Calculated properties

* Ti-substituted Hf₀.₅Zr₀.₅O₂ with the tetragonal P42/nmc structure and an Ti cation fraction of 12.5%, epitaxially strained to the (001) plane of the polar phase at -2% biaxial strain, in its own lowest-energy orientation, single Hf₁₄Zr₁₄Ti₄O₆₄ SQS: r2SCAN+rVV10 (remark: the tetragonal cell is distorted, and is tetragonal only on average) effective coordination number (ECN) of Ti 4.8, average bond length of Ti 1.908 angstrom, effective coordination number (ECN) of Hf 6.2, average bond length of Hf 2.104 angstrom, effective coordination number (ECN) of Zr 6.6, average bond length of Zr 2.136 angstrom